- W2S3Se, sheet: LDA calculated band gap 1.87 eV
- tetragonal Na-Ag compound Na₃Ag₂ (space group P4/mmm, tetragonal), [100]–[001] shear strain: +1.5%: PBEsol calculated band gap 0.00 eV